hydrogenated amorphous silicon carbide (SiC:H) with 42% H (modelled as Si40C44H60), one CO molecule, at one cell's bottleneck, in a ring of 9 Si and 9 C atoms, centred 1.53 Å from the nearest atom of the undisturbed glass, closest contact C to H 1.86 Å | r²SCAN+rVV10 (remark: the glass is a bond-switching model; for the intact gas, which may also react with the glass; a lower path may be missing) | length of the hop over the barrier: 7.6 Å | largest net move of an atom of the glass in the hop over the barrier: 0.2 Å | barrier of that single hop from its shallower side (at coarser settings): 1.69 eV | barrier of that single hop from its deeper side (at coarser settings): 1.89 eV
Cu [Fm-3m], surface step with line direction [1-12] on the (110) plane, unreconstructed, monatomic step, from vicinal (13 11 -1), terrace width 12.4 Å | RPBE on rescaled PBEsol geometries (remark: rough, as it depends on the slab's thickness; such dipoles came out smaller than the few measured ones) | step dipole moment per period (positive if it lowers the work function): 0.027 D
pair of neutral Lu and Bi atoms in vacuum, lowest electronic state found, relative to the separated-atom limit | scalar-relativistic MP2 (remark: not checked against measurements) | interaction energy (1.1 Å apart): 218.4 eV
gaseous AlCl(NHtBu)⁻, singlet, anion of: (tert-butylamido)chloroaluminium | ωB97X-D3(BJ) | Hirshfeld charge on the Al atom: -0.15 e | Hirshfeld charge on the Cl atom: -0.45 e | Hirshfeld charge on the tert-butylamido ligand: -0.41 e
clean α-Al<sub>2</sub>O<sub>3</sub>(0001) slab, C atom (in C5H7O2; bonded to O and 2 C; one of 2 alike) of reacted acetylacetone (enol) (split into C5H7O2 (on Al) and H (on O)), at a coverage of 0.73/nm² | r²SCAN ΔSCF on r²SCAN+rVV10 geometries (remark: other products may be lower; less sure, as electrons probably drifted into a level that the hole pulls down) | core-level C 1s binding energy (from the vacuum level of the adsorbate-free surface, calibrated to one measured line): 292.53 eV
amorphous multicomponent oxide with In, Ga and Zn cations in a mole ratio of 1:3:6, O atom (bonded to 1 Ga and 2 Zn at 1.79 to 1.97 Å) (the higher in coupling of 2 such), defect-free, melt-quenched sample 2 | r²SCAN (remark: such values missed their lab check; a learned potential made the glass) | quadrupole coupling C_Q of ¹⁷O: 4.69 MHz | field-gradient asymmetry η: 0.69
the gas-phase reaction Cu(iPr-amd) → Cu(CH3) + CH3CH(CH3)NC(CH3)NCHCH3, iPr-amd: N,N'-diisopropylacetamidinate | ωB97M-V//PBE0-D3(BJ) (remark: this method missed its lab check on main-group barriers; the saddle lies below the separated products) | activation enthalpy at 298 K (one step): 102.5 kJ/mol
LaNiGa [P2<sub>1</sub>/c], r²SCAN geometry, a < b < c setting | r²SCAN + Boltzmann transport with a constant mean free path (remark: not checked against measurements) | transverse orbital magnetoresistance Δρ/ρ (averaged over three axes, with field times mean free path at 100 T nm): 2.9 % | transverse orbital magnetoresistance Δρ/ρ (averaged over three axes, with field times mean free path at 1000 T nm): 79 % | longitudinal orbital magnetoresistance Δρ/ρ (averaged over three axes, with field times mean free path at 100 T nm): 1.3 % | longitudinal orbital magnetoresistance Δρ/ρ (averaged over three axes, with field times mean free path at 1000 T nm): 22 %
RhPb<sub>2</sub> [I4/mcm], r2SCAN-relaxed structure | r²SCAN | mean Fermi velocity: 6.53 ×10⁵ m/s
(101) surface of α-cristobalite SiO<sub>2</sub> with a single-silanol density of 4.9 nm⁻², etch step (*NH)SiF3 + H2O(g) → *NH2 + SiF3(OH)(g) (H2O breaking the last Si-N back bond), cell area 1.63 nm² | transition-state theory on rev-vdW-DF2//r²SCAN+rVV10 (remark: r2SCAN+rVV10 missed its lab check on barriers) | log10 of the rate of crossing the barrier in s⁻¹ (from the gas at 1 Torr, per free site, 250 °C): -3.5 | log10 of the rate of crossing the barrier in s⁻¹ (from the gas at 1 Torr, per free site, 600 °C): -1.4 | log10 of the rate constant of crossing the barrier in s⁻¹ (from the adsorbed state, 25 °C): -8.3 | log10 of the rate constant of crossing the barrier in s⁻¹ (from the adsorbed state, 250 °C): 0.2 | log10 of the rate constant of crossing the barrier in s⁻¹ (from the adsorbed state, 600 °C): 4.7
wurtzite AlN [P63mc], vacancy of N, charge -2, spin 1/2, about Cs symmetry, nucleus: Al with 3 N at 1.95 to 1.96 Å, 2.69 Å from the atom with the most spin, mean of 2 alike | HSE06 (remark: the isotropic part lacks core polarization) | isotropic ²⁷Al hyperfine coupling a: 315 MHz | axial ²⁷Al hyperfine coupling b (A∥ = a + 2b): 20.2 MHz
hydroxylated wurtzite ZnO(0001) (5.6 bridging OH/nm²), surface Zn atom (bonded to 5 O; 1.2 Å below the adsorbate-free surface's top heavy atom; one of 2 alike) beside the adsorbed product of the step OH* + EtSH → SEt* + H2O, at a coverage of 0.92/nm² | r²SCAN on r²SCAN+rVV10 geometries (remark: the slab has an unscreened polarization field; the product may have lower forms) | Bader charge of Zn (ground state): 1.33 e | Bader charge of Zn (with the core hole, counting its charge): 1.91 e
amorphous Si<sub>3</sub>N<sub>4</sub> surface with 4.3 NH<sub>2</sub> and 4.3 NH groups per nm², surface Si atom (bonded to 3 N, and to O of the adsorbate; 2.2 Å below the adsorbate-free surface's top heavy atom) beside reacted butanal (inserted into a surface Si-N bond), at a coverage of 0.86/nm² | r²SCAN+rVV10 (remark: one small patch, and a learned potential made the glass; the surface is metastable, as it has a lower form; other products may be lower) | shortest bond length Si-N: 1.70 Å | longest bond length Si-N: 1.73 Å | bond length Si-O (to the adsorbate): 1.67 Å
Lu-substituted Pbca Hf<sub>0.5</sub>Zr<sub>0.5</sub>O<sub>2</sub> (antipolar orthorhombic), Lu/(all cations) = 12.5%, compensating O vacancy site fraction = 3.12%, σ = 0, single SQS configuration, Hf<sub>14</sub>Zr<sub>14</sub>Lu<sub>4</sub>O<sub>62</sub> | r²SCAN+rVV10 (remark: not checked against measurements) | shortest edge of the pseudocubic cell: 5.061 Å | middle edge of the pseudocubic cell: 5.107 Å | longest edge of the pseudocubic cell: 5.232 Å
rutile TiO2 with 2 La for Ti and 1 O vacancy in 8 formula units, lowest arrangement found, (101) film clamped to the lattice of MoO2, space group P1, the ideal rutile cell's axes | PBEsol on r²SCAN+rVV10 geometries (remark: not checked against measurements; the rutile cell is probably only metastable; the rutile cell is partly reconstructed; for one orientation of the dopants) | mean Born effective charge of Ti along a: 4.71 e | mean Born effective charge of Ti along b: 4.74 e | mean Born effective charge of Ti along c: 5.36 e | mean Born effective charge of La along a: 4.35 e | mean Born effective charge of La along b: 4.35 e | mean Born effective charge of La along c: 4.74 e
unsupported (101) nanosheet comprising 8 cationic layers of orthorhombic Pca21-HfO<sub>2</sub>, polar axis along c, 5 H<sub>2</sub>O adsorbed on each surface per 36 Å² cell | r²SCAN+rVV10 (remark: not checked against measurements; it may have no barrier to the lower form; only metastable) | mean bond length of OH bound to 3 cations (at the polarization's positive face): 2.26 Å | mean Bader charge of OH bound to 3 cations (at the polarization's positive face): -0.69 e | mean Bader charge of H2O bound to no cations (at the polarization's positive face): 0.00 e | mean bond length of H2O bound to 1 cation (at the polarization's positive face): 2.24 Å | mean Bader charge of H2O bound to 1 cation (at the polarization's positive face): -0.03 e